Computed values

We ran PET-OMat-S (machine-learned potential) on monoclinic Al2Ni3Ti3 (Pm) (-1% [001] uniaxial strain) and found that its strain energy is 0.644 meV/atom and its σ_uniaxial (tensile > 0) is -1.586 GPa.
We ran PBE on ε-iron monosilicide (pressure: 4 GPa) and found that its cell parameter a is 4.438 angstrom, its density is 6.378 g/cm^3, its average nearest-neighbour interatomic distance is 2.276 angstrom, its shortest Si–neighbor distance in the first coordination shell is 2.276 angstrom, its distance from silicon to the furthest atom in its first coordination sphere is 2.751 angstrom and its ΔV/V is -1.742 %. Experiment gives FeSi (P213) at ambient pressure a density of 6.18 g/cm³. Experiment gives FeSi (cubic, P213) at ambient pressure a = 4.489 Å.